Simulation summary

| Compound | Symmetry | Method | Directionally averaged electron mobility at room temperature [cm2/V·s] | Isotropically averaged hole mobility (T = 300 K) [cm2/V·s] |
|---|---|---|---|---|
| ordered Al0.5In0.5N | Pmn21 | PBEsol on HSE06 bands with spin–orbit coupling | 650.6 | 42.63 |